In4Si (P-1, no. 2); HSE; mean density of states in a window of roughly ±0.4 eV centred on E_F 0.364 states/eV per atom
Ni2Pd2Zn3 (R-3m, no. 166), (001)-oriented surface, thickness t = 12.0 Å; GGA-PBEsol; surface formation energy 1.90 J/m²